Compound; System; Method; Remark; Segregation energy from its most stable site in bulk Cu (negative if bound) (most stable site) [eV]
Zn at the Σ5 (210)[001] symmetric tilt grain boundary in fcc Cu; solute concentration per unit boundary area: 1.17 nm⁻²; RPBE; the same calculation in r2SCAN missed its lab check; -0.15